[optB88-vdW//rev-vdW-DF2] CH2C(O)CHC(CH2)O + O → CH2C(O)CHC(CH)O + OH reaction with all species adsorbed on Rh(111) (remark: the same calculation in rev-vdW-DF2 missed its lab check): ΔE‡ from the separately adsorbed reactants = 1.75 eV
[r2SCAN+rVV10 + transition-state theory with a kT/h prefactor] Si dangling bond back-bonded to three O atoms near the Si(001)/SiO2 interface, model 4, 3.3 Å into the amorphous SiO2 from interface 1, total charge 0, reaction: Si• + H2 → Si-H + H (remark: one path at one site in one model; the products have a lower arrangement; the same calculation in HSE06 missed its lab check): zero-point-corrected log10 of the reverse reaction rate in s⁻¹ at 125 °C = 10.9, zero-point-corrected log10 of the reverse reaction rate in s⁻¹ at 400 °C = 12.0
[PBE0-D3(BJ)//ωB97X-D3(BJ)] SnCl3 + F channel of gas-phase SnFCl3 dissociation (remark: not checked against measurements): BDE at 0 K = 4.42 eV
[rev-vdW-DF2] reaction SiCl2F(a) → SiClF(a) + Cl(a) on PtSi(011), Si termination, b < a < c axis convention: d_TS(Si-Cl), breaking bond = 2.68 Å, magnitude of the TS imaginary frequency with the slab atoms held fixed = 106 cm⁻¹, q_Bader(ads) at the TS = -0.26 e, zero-point energy contribution to the forward activation barrier = -0.03 eV
[r2SCAN-D4/SMD//B3LYP-D4] reaction H2O2 + GeHF3 → H2O + GeF3(OH) in aqueous solution, undissociated molecules at 1 mol/L in pure water, no explicit solvent (remark: checked against only a few measurements): Gibbs free energy of reaction at 25 °C = -350.1 kJ mol⁻¹
[RPBE] 2H-molybdenum(IV) sulfide, O_S–V_S, 2H polytype, at the measured lattice, charge 0, C3v symmetry, local vibrational mode: the 2nd highest of 2, 2-fold degenerate (remark: may lie within the host's longitudinal optical band): harmonic frequency = 485 cm⁻¹
[hybrid DFT (HSE06)] Ga vacancy decorated with 2 H near the a-Al2O3/a-InGa3Zn2O8 heterointerface, 2.2 Å into the amorphous InGa3Zn2O8 from interface 1 (remark: one site in one model): net spin magnetic moment in charge state -1 = 0.00 Bohr magnetons
[r2SCAN-D4//ωB97X-D3(BJ)] ion-pair dissociation of gaseous Fe(PF3) into Fe⁺ and PF3⁻ by electron impact (remark: not checked against measurements; a ground state's spin is unsure): thermochemical onset at 0 K = 8.70 eV
[scalar-relativistic ωB97M-V] isolated C⁰–Hg⁰ atom pair, lowest electronic state found, classical scattering by the repulsive part of the potential, by centre-of-mass energy (remark: not checked against measurements): MTCS at 100 eV = 2.84 Å², MTCS at 300 eV = 1.69 Å², MTCS at 1000 eV = 0.856 Å², MTCS at 3000 eV = 0.397 Å²
[HSE06 on r2SCAN geometries] a-In–Ga–Zn–O with cation ratio In:Ga:Zn = 2:1:2, O atom (of a hydroxyl; neighbours Ga at 1.88 Å (which has 4 O), Zn at 2.03 Å (4 O), Zn at 2.14 Å (6 O); H at 1.020 Å; 1.02 Å from the defect) at interstitial H (charge +1; as a hydroxyl; nearest metals Ga at 2.3 Å, Ga at 2.3 Å, Zn at 2.7 Å, In at 2.8 Å and Zn at 3.0 Å) (remark: such values missed their lab check; a learned potential made the glass; the sign means little, as η is near 1): ¹⁷O quadrupolar coupling constant C_Q = 3.62 MHz, asymmetry η_Q of the quadrupole coupling tensor = 0.90
[RPBE on rescaled r2SCAN geometries] orthorhombic titanium disilicide [Cmcm, orthorhombic], free-standing (010) nanofilm (thickness 0.9 nm), 6 atomic layers, both faces Si-terminated and cut 1.99 Å above the next Ti layer (remark: not checked against measurements): formation energy per atom relative to the bulk compound at 0 K (chemical potential of excess atoms taken from silicon in the diamond structure) = 0.328 eV/atom, excess energy per unit nominal surface area at 0 K with diamond-structure silicon as the reference for surplus atoms = 1.64 J/m2
[scalar-relativistic Hartree-Fock] isolated Cl⁰–Y⁰ atom pair, lowest electronic state found, head-on collision, by centre-of-mass energy (remark: not checked against measurements): turning-point distance for a collision energy of 1 eV = 1.840 Å, turning-point distance for a collision energy of 3 eV = 1.769 Å, turning-point distance for a collision energy of 10 eV = 1.608 Å, turning-point distance for a collision energy of 30 eV = 1.376 Å, turning-point distance for a collision energy of 100 eV = 1.066 Å, turning-point distance for a collision energy of 300 eV = 0.799 Å
[DFT (r2SCAN)] a-InGaZnO4 (cooling rate 3 K/ps), O atom (neighbours Ga at 1.96 Å (which has 5 O), Zn at 2.00 Å (4 O), In at 2.08 Å (4 O); 2.62 Å from the defect) at an O vacancy holding one H (charge +1; as H on metal; the missing O was bonded to 1 Ga and 2 Zn; nearest metals Ga at 1.5 Å, Zn at 2.0 Å, Zn at 2.6 Å, Ga at 2.9 Å and Ga at 2.9 Å) (remark: such values missed their lab check; a learned potential made the glass; includes a lasting rearrangement of the glass; the sign means little, as η is near 1): ¹⁷O quadrupolar coupling constant C_Q = 4.48 MHz, asymmetry η_Q of the quadrupole coupling tensor = 0.94
[ωB97M-V/SMD//B3LYP-D4] Si-H bond oxidation by aqueous peracetic acid (Si cluster model SiH2(SiH3)-H), 3 further explicit waters, etchant at 1 mol/L, multistep oxidation (remark: this method missed its lab check): overall free-energy barrier ΔG‡ (25 °C, largest climb from the reactants or any earlier minimum) = 143.2 kJ mol⁻¹, log10 of the pseudo-first-order Eyring rate constant per bond in s⁻¹ at 25 °C and 1 mol/L etchant = -12.3, per-bond log_10(k_TST/L mol⁻¹ s⁻¹) at 25 °C in the dilute limit = -12.3
[RPBE//rev-vdW-DF2] C2H2(ads) → CHC(ads) + H(ads) on Al-terminated Al3Ta(110) (remark: not checked against measurements): reaction energy with each species adsorbed separately = 0.60 eV
[r2SCAN+rVV10] amorphous Na2Si2O5, reaction Na-O + H2O → Na-OH + H-O of one molecule with one Na-O bond, at one 2.23 Å bond picked as typical, with the attacked Na bonded to 5 O, and the leaving O to 1 Si and 3 Na at angles of 97°, 97° and 134° to the bond (remark: barely checked against measurements; a learned potential made the glass; other bonds change too; probably about 0.2 eV too low, to judge by coupled cluster on molecules; the search is unsure in glasses with a metal; includes the molecule's move from another atom, where it may react more easily; the attacked bond doesn't fully break): barrier to reaction from the molecule's energetically most favourable state beside the bond = 1.64 eV
[transition-state theory on RPBE//r2SCAN+rVV10] H-covered Si(001)-2×1, with one As atom as the first atom's partner in its dimer, reaction H* + H* → H2(g) (recombinative desorption) at neighbouring atoms of two dimers in one row (Si-H and Si-H), no H on As, 2.36 nm² cell (remark: r2SCAN+rVV10 missed its lab check on barriers): log₁₀ of the first-order rate constant for barrier crossing at 400 °C, in s⁻¹ = -1.6, log₁₀ of the first-order rate constant for barrier crossing at 600 °C, in s⁻¹ = 2.1, log₁₀ of the first-order rate constant for barrier crossing at 800 °C, in s⁻¹ = 4.3, log₁₀ of the first-order rate constant for barrier crossing at 1000 °C, in s⁻¹ = 5.9
[DFT (r2SCAN)] monoclinic zirconium oxide, Cl_O–H_i, charge 0, at a 3-fold site of O, C1 symmetry, local vibrational mode: the highest of 3: kinetic energy distribution (KED) fraction for the H atom in the defect = 0.98
[PBE0-D3(BJ)//ωB97X-D3(BJ)] gaseous C2HF, name: fluoroacetylene (remark: not checked against measurements; the ion is at best metastable): vertical detachment energy (VDE) of the anion = 1.51 eV
[transition-state theory on rev-vdW-DF2//r2SCAN+rVV10] amorphous SiO2 with 4.1×10¹⁴ OH/cm², reaction O-H* + Zr(NMe2)4 → O-Zr(NMe2)3* + HNMe2 (with further changes of bonds; Zr(NMe2)4 = tetrakis(dimethylamido)zirconium), 1.45 nm² cell, gas at 10 Pa (remark: this method missed its lab check on sticking probabilities; an upper limit; no saddle was found; one patch of a glass that a learned potential made; other bonds change too; the slab has a lower form): base-10 logarithm of the per-site net rate in s⁻¹ at 150 °C, assuming no competing reactions = 4.2, base-10 logarithm of the per-site net rate in s⁻¹ at 250 °C, assuming no competing reactions = 4.1, base-10 logarithm of the per-site net rate in s⁻¹ at 350 °C, assuming no competing reactions = 4.1, base-10 logarithm of the per-site net rate in s⁻¹ at 450 °C, assuming no competing reactions = 4.1
[r2SCAN+rVV10] one Ni atom on a free-standing 1H-MoSe2 monolayer with a top-bottom Se vacancy pair at the closest possible separation, at the transition state for passing through (remark: the top is a crossing of two electronic states): distance from the sheet's mid-plane = 0.47 Å, q_Bader(Ni) = -0.51 e, shortest nickel–molybdenum distance = 2.20 Å, deformation energy of the sheet = 2.39 eV
[transition-state theory on rev-vdW-DF2//r2SCAN+rVV10] a-Si3N4 with 4.3 NH2/nm² and 4.3 NH/nm², reaction pyrrole → NC4H4* + H* (by N-H scission, opening one of the surface's Si-N bonds), 1.16 nm² cell, gas at 10 Pa (remark: this method missed its lab check on sticking probabilities; a lower path may exist; its edge-sharing tetrahedra may be unusually reactive; one patch of a glass that a learned potential made; the product can fall back, so it assumes a further step that takes 1 s; the slab has a lower form): base-10 logarithm of the per-site net rate in s⁻¹ at 150 °C, assuming no competing reactions = -8.4, base-10 logarithm of the per-site net rate in s⁻¹ at 250 °C, assuming no competing reactions = -8.1, base-10 logarithm of the per-site net rate in s⁻¹ at 350 °C, assuming no competing reactions = -8.8, base-10 logarithm of the per-site net rate in s⁻¹ at 450 °C, assuming no competing reactions = -9.4
[PBE0-D3(BJ)//ωB97X-D3(BJ)] gas-phase dissociative ionization e⁻ + MoCl5(NHtBu) → MoCl4(NHtBu) + Cl⁺ + 2 e⁻ (remark: not checked against measurements; the neutral has a lower form): thermochemical onset at 0 K = 14.18 eV
[RPBE on rescaled PBEsol geometries] cubic copper [Fm-3m, cubic], Mo solute atom at the (111) surface, unreconstructed, with the A step (close-packed, with a square microfacet), on the vicinal (557) surface with terraces 12.4 Å wide, one Mo per 7.6 Å of step, with Mo in place of a step-edge Cu atom (remark: relaxed with another moment than this method's): Mo magnetic moment = 2.7 Bohr magnetons